DFT results

2H-WSSe, nanosheet, 2-layer; HSE06@PBE (remark: doubtful); CBM depth below vacuum 2.98 eV
Cu3In2AlO6 (100) [C2/m], film thickness 21.1 Å; revPBE+D3(BJ); CBM depth below vacuum 5.39 eV
SnSi5 [P3m1], (11-20) surface, 7.9 Å film, hydrogen-capped; PBE; CBM depth below vacuum 3.51 eV
zinc-blende SiGe (110) [F-43m], hydrogen-terminated film, 13.7 Å thick; PBEsol; CBM depth below vacuum 3.59 eV
Mo2S3Te, nanosheet; LDA; CBM depth below vacuum 4.31 eV
PbSb2Te4 [R-3m], nanosheet, 2-layer; r2SCAN; CBM depth below vacuum 4.25 eV
In3Al2GaSe4Te2, nanosheet; r2SCAN; CBM depth below vacuum 3.95 eV
wurtzite MgTe (10-10) [P6_3mc], film thickness 11.9 Å; r2SCAN; CBM depth below vacuum 2.99 eV
Al3BiAsSb [P3m1], (11-20) surface, 4.3 Å film; PBEsol; CBM depth below vacuum 3.71 eV
Cd2SnO4, slab cut parallel to the (010) plane, thickness t ≈ 10 Å; SCAN; CBM depth below vacuum 5.10 eV
Cd2SSe (11-20) [R3m], film thickness 8.4 Å; PBEsol; CBM depth below vacuum 4.34 eV
K4ZnP2 (11-20) [R-3m], film thickness 11.3 Å; HSE06@PBE; CBM depth below vacuum 2.00 eV
Sn2S3Se [C2/m], nanosheet, 2-layer; r2SCAN+D3(BJ); CBM depth below vacuum 5.20 eV
SnGeO4 [P-421m], (100) surface, 4.7 Å film; PBE; CBM depth below vacuum 5.87 eV
MgZnNF [P-6m2], (11-20) surface, 7.0 Å film; LAK; CBM depth below vacuum 3.04 eV
KGaF4 (100) [I-4m2], film thickness 11.2 Å; PBEsol; CBM depth below vacuum 3.64 eV
CdTe (110), film thickness 18.4 Å; PBEsol+D3; CBM depth below vacuum 4.05 eV; vs measured: CdTe (F-43m): electron affinity = 4.28 eV (p-type)
Ga2TeS, sheet; WC; CBM depth below vacuum 3.72 eV
tetragonal ZrO2 (100), film thickness 10.8 Å; HSE06@PBE; CBM depth below vacuum 1.53 eV; vs measured: ZrO2 (phase not stated): electron affinity = 2.07 eV
SnSiGe2 [I-42d], (110) surface, 6.3 Å film, hydrogen-capped; PBE; CBM depth below vacuum 3.51 eV
InAl2P3 (100) [Cmc2_1], film thickness 12.0 Å; rev-vdW-DF2; CBM depth below vacuum 4.02 eV
InTe [I4/mcm], (101) surface, 8.1 Å film; HSEsol; CBM depth below vacuum 3.96 eV
delafossite CuGaO2 (11-20), film thickness 5.9 Å; optB88-vdW; CBM depth below vacuum 4.42 eV
InGaZnO4 [R3m], (11-20) surface, 5.0 Å film; PBE; CBM depth below vacuum 4.75 eV